When Al5ScN6 [C2/m] (+1% uniaxial strain along [010]) is calculated with DFT (PBEsol), the lowest zone-center optical phonon frequency (negative if imaginary) is 246.3 cm^-1, the mean electronic dielectric constant ε_∞ is 6.106 and the zero-frequency electronic refractive index (directional average) is 2.471.

When WSTe [R3m] (+1% biaxial strain in the (0001) plane, other dimensions held) is calculated with PET-OMat-S+D3(BJ) (machine-learned potential), the lowest zone-center optical phonon frequency (negative if imaginary) is 157.9 cm^-1.